[HSE06 on r²SCAN geometries] low-density amorphous InGaZnO4 (5.24 g/cm³), Zn atom (bonded to 4 O at 1.91 to 2.09 Å), pristine, quenched model 4 (remark: such values missed their lab check; a learned potential made the glass): C_Q(⁶⁷Zn) = 17.9 MHz